Computed values

We ran ωB97X-D3(BJ) on the gas-phase oxidative addition of SiH2Cl2 to (acetylacetonato)(1,5-cyclooctadiene)iridium, giving Ir(SiH2Cl)(acac)(cod)Cl (acac: acetylacetonate, cod: 1,5-cyclooctadiene) and found that its Hirshfeld charge on Ir in the product is 0.26 e.
When the oxidative addition Ir(CH2CHCH2)(CO)3(g) + HI(g) → IrH(CH2CHCH2)I(CO)3(g) is calculated with ωB97X-D3(BJ) (remark: the path may end in a higher isomer of the product), the Hirshfeld charge on Ir in the product is 0.09 e.
We ran ωB97X-D3(BJ) on the gas-phase oxidative addition Ir(EtCp) + SiHCl3 → IrH(SiCl3)(EtCp) (remark: an atom bridges the metal and another atom in the product) and found that its Hirshfeld charge on Ir in the product is 0.00 e.
When the vapor-phase reaction of the amidinate Ir(Me-amd)(CO)2 with SiH2Cl2 yielding IrH(Me-amd)(SiHCl2)(CO)2 (Me-amd: N,N'-dimethylacetamidinate) is calculated with ωB97X-D3(BJ), the Hirshfeld charge on Ir in the product is 0.10 e.
We ran ωB97X-D3(BJ) on the gas-phase oxidative addition of NH3 to the iridium complex Ir(hfac)(CO)2, yielding IrH(hfac)(NH2)(CO)2 (hfac: hexafluoroacetylacetonate) and found that its Hirshfeld charge on Ir in the product is 0.27 e.